Calculated properties

Formula & Symmetry & System & Theory & Bader charge of one Hf atom 2.2 Å from the defect center [e] & Hf Bader charge (mean of 2 atoms, 2.3 Å from defect centre) [e] & q$_{Bader}$(O) for one atom 2.4 Å from the defect center (lower of 2 distinct values at this distance) [e] & q$_{Bader}$(O) for one atom 2.4 Å from the defect center (higher of 2 distinct values at this distance) [e] & O Bader charge (mean of 2 atoms, 2.6 Å from defect centre) [e] & Bader charge of one O atom 2.8 Å from the defect center [e] \\
\hline
monoclinic HfO$_{2}$ & #14 & nitrogen–copper complex ($\mathrm{N_{O}}$–$\mathrm{Cu_{i}}$), charge state 0, at the O site coordinated by 4 Hf at 2.14–2.25 Å & r2SCAN & 2.57 & 2.59 & -1.37 & -1.30 & -1.33 & -1.28 \\